DFT results

thortveitite-type Y2Si2O7, point defect Ge_Si, substituted fraction x = 1/6
functional: PBE0@PBE
theoretical widest gap in the density of states around E_F: 7.355 eV
theoretical energy separation between the highest filled and lowest empty states: 7.355 eV

Ge3Sb2Se3Te3 (Cm)
functional: SCAN
electron effective mass m*: 0.18 m_0

orthorhombic C1 N3 Ti8 (Cmmm, orthorhombic), point defect S_N (site 2 of 2), substituted fraction x = 1/6
functional: MACE-MPA-0 (machine-learned potential)
substitutional energy: 1.88 eV

tetragonal Mg1 Mn1 N2 (I-42d, tetragonal)
functional: RPBE
remark: doubtful
density of states N(E) averaged over approximately E_F ± 0.2 eV: 0.565 states/eV per atom